- short-circuited capacitor of tetragonal P4mm PbTiO3(001) with Co-terminated CoAl(001) electrodes, 16 cation planes thick, ending in TiO2 below and PbO above, CsCl-type CoAl strained to fit the film, abrupt single-domain model: r²SCAN+rVV10 (remark: not checked against measurements; carriers spilled into the film in r2SCAN+rVV10, so barriers and fields reflect a pinned band edge, not the interface; sensitive to spin; such voltages were far off in lab checks, mostly with the wrong sign) built-in voltage (top electron barrier minus bottom, at zero displacement field) -0.10 V
- tetragonal ZrSiO4 [I41/amd, #141], P_Si-H_i pair, charge -2, atom: O with 1 P at 1.81 Å and 2 Zr at 2.05 Å, 1.8 Å from the defect: DFT (r2SCAN) Bader charge of O (ground state) -1.32 e, change in the Bader charge of O (from the perfect crystal) 0.16 e
- Si DB backed by three O atoms near the Si0.75Ge0.25(110)/SiO2 interface, Si0.75Ge0.25 strained to Si, 4.3 Å into the amorphous SiO2 from interface 2, total charge 0, reaction: Si• + HCl → Si-Cl + H: r²SCAN+rVV10 (remark: one path at one site in one model; an end point may not be fully relaxed; a higher saddle may be missing; not checked against measurements) forward barrier 0.65 eV, reverse barrier 1.49 eV
- Ru(0001), with a quarter layer of O in hcp hollows (2×2), C atom (in C13H17HfO; bonded to H, 2 C and Hf; one of 8 alike) of reacted Hf(MeCp)2Me(OMe) (split into C13H17HfO (on O) and CH3 (on Ru)), coverage 0.57 per nm²: PBEsol ΔSCF on r²SCAN+rVV10 geometries (remark: its lab check passed, but had no case like this; other products may be lower; a charge-transfer final state, so the main line may lie higher) core-level C 1s binding energy (from the Fermi level, calibrated to one measured line) 284.60 eV
- orthorhombic Hf0.5Zr0.5O2 between TiN(111) electrodes, Hf atom (bonded to 1 H at 2.00 Å and 6 O at 2.06 to 2.48 Å; bonded to the added H; 2.7 Å into the orthorhombic Hf0.5Zr0.5O2 from the electrode's outer plane that the polarization points away from) at interstitial H (1.8 Å into the orthorhombic Hf0.5Zr0.5O2 from the electrode's outer plane that the polarization points away from) in a stack: r²SCAN ΔSCF (remark: atoms' shifts narrowly missed their lab check; one small model of the interface; the stack's own moments are left out; without the defect, a final state screened by an electron from the metal, up to 1 eV under the poorly screened one; a final state screened by an electron from the metal, up to 1 eV under the poorly screened one; the frozen core made Hf's shifts 21% too large in test molecules) core-level Hf 4f binding-energy shift (relative to the same atom without the defect) 0.06 eV
- WSSe/WSSe bilayer (AbA BcB, bottom layer S-W-Se, top layer Se-W-S, both read upward), at +4% biaxial strain, sites lettered from the bottom, anions in capitals: optB86b-vdW (remark: not checked against measurements; sensitive to the choice of valence shells) interlayer spacing between the facing atomic planes 3.183 Å
- gaseous PH2(SiH3), name: (silyl)phosphine: G0W0@ωB97X-D3(BJ)//ωB97X-D3(BJ) (remark: not checked against measurements) binding energy of occupied level 7 (counted from the highest, with levels of like energy grouped) 20.8 eV
- gas-phase reaction TiH3I + H2 → TiH4 + HI: PW6B95-D3(BJ)//ωB97X-D3(BJ) (remark: the same calculation in ωB97M-V missed its lab check on transition metals' reaction enthalpies) reaction enthalpy at 298 K 189.0 kJ/mol